At the r²SCAN+D3(BJ) level, Ag3NaSb4Se7S (R3m) (remark: doubtful: it includes the strain energy of another functional's geometry) shows a ΔH_mix relative to Ag4Sb4Se7S (R3m) and Na4Sb4Se7S (R3m) of 7.448 meV atom⁻¹.